{"formula": "Ba2Sn3Ge2", "sg": "C2/m", "xc": "DFT (r2SCAN)", "mean Bader charge on barium atoms [e]": 1.25, "mean Bader charge on tin atoms [e]": -0.36, "mean Bader charge on germanium atoms [e]": -0.70}
{"formula": "NaLa2NpO6", "sg": "P21/c", "xc": "r2SCAN+U", "mean Bader charge on sodium atoms [e]": 0.88, "mean Bader charge on lanthanum atoms [e]": 2.14, "mean Bader charge on neptunium atoms [e]": 2.62, "mean Bader charge on oxygen atoms [e]": -1.30}
{"formula": "L21 UAu2In", "xc": "DFT (r2SCAN)", "mean Bader charge on uranium atoms [e]": 1.67, "mean Bader charge on gold atoms [e]": -1.01, "mean Bader charge on indium atoms [e]": 0.36}
{"formula": "Ti2Pd3In2", "sg": "R-3m", "xc": "DFT (r2SCAN)", "mean Bader charge on titanium atoms [e]": 1.47, "mean Bader charge on palladium atoms [e]": -1.13, "mean Bader charge on indium atoms [e]": 0.23}
{"formula": "PaTa3O10", "sg": "Fddd", "xc": "DFT (r2SCAN)", "mean Bader charge on protactinium atoms [e]": 3.01, "mean Bader charge on tantalum atoms [e]": 3.09, "mean Bader charge on oxygen atoms [e]": -1.23}
{"formula": "Fe2Pd6Al", "sg": "Fmmm", "xc": "DFT (r2SCAN)", "mean Bader charge on iron atoms [e]": 0.78, "mean Bader charge on palladium atoms [e]": -0.59, "mean Bader charge on aluminum atoms [e]": 1.96}
{"formula": "Pt8Zn2Si", "sg": "C2/m", "xc": "DFT (r2SCAN)", "mean Bader charge on platinum atoms [e]": -0.41, "mean Bader charge on zinc atoms [e]": 0.71, "mean Bader charge on silicon atoms [e]": 1.90}
{"formula": "Sc2RuIrGa4", "sg": "Amm2", "xc": "DFT (r2SCAN)", "mean Bader charge on scandium atoms [e]": 1.62, "mean Bader charge on ruthenium atoms [e]": -1.28, "mean Bader charge on iridium atoms [e]": -1.71, "mean Bader charge on gallium atoms [e]": -0.06}
{"formula": "AgPO3", "sg": "P21/c", "xc": "DFT (r2SCAN)", "mean Bader charge on silver atoms [e]": 0.75, "mean Bader charge on phosphorus atoms [e]": 3.85, "mean Bader charge on oxygen atoms [e]": -1.53}
{"formula": "Hf3Ti3CoAs2", "sg": "P-62m", "xc": "DFT (r2SCAN)", "mean Bader charge on hafnium atoms [e]": 1.05, "mean Bader charge on titanium atoms [e]": 1.01, "mean Bader charge on cobalt atoms [e]": -2.26, "mean Bader charge on arsenic atoms [e]": -1.96}
{"formula": "MoPd12Ga3", "sg": "P4/mmm", "xc": "DFT (r2SCAN)", "mean Bader charge on molybdenum atoms [e]": 1.09, "mean Bader charge on palladium atoms [e]": -0.26, "mean Bader charge on gallium atoms [e]": 0.67}
{"formula": "Tm3B5O12", "sg": "Pmna", "xc": "DFT (r2SCAN)", "mean Bader charge on thulium atoms [e]": 2.25, "mean Bader charge on boron atoms [e]": 2.43, "mean Bader charge on oxygen atoms [e]": -1.58}
{"formula": "Zn2V3O8", "sg": "C2/m", "xc": "r2SCAN+U", "mean Bader charge on zinc atoms [e]": 1.41, "mean Bader charge on vanadium atoms [e]": 2.19, "mean Bader charge on oxygen atoms [e]": -1.17}
{"formula": "BaGe", "sg": "I41/amd", "xc": "DFT (r2SCAN)", "mean Bader charge on barium atoms [e]": 1.16, "mean Bader charge on germanium atoms [e]": -1.16}
{"formula": "NaLi2PdF8", "sg": "P2/m", "xc": "DFT (r2SCAN)", "mean Bader charge on sodium atoms [e]": 0.91, "mean Bader charge on lithium atoms [e]": 0.92, "mean Bader charge on palladium atoms [e]": 1.92, "mean Bader charge on fluorine atoms [e]": -0.59}
{"formula": "Zr2Sb", "sg": "I4/mmm", "xc": "DFT (r2SCAN)", "mean Bader charge on zirconium atoms [e]": 0.92, "mean Bader charge on antimony atoms [e]": -1.84}